DFT results

Task: estimate the PET-MAD-S 1.6 (machine-learned potential) result for La₄As₂SbP (P4/mmm).
Answer: mixing energy relative to La₂AsSb and La₂AsP in the P4/mmm structure 25.91 meV/atom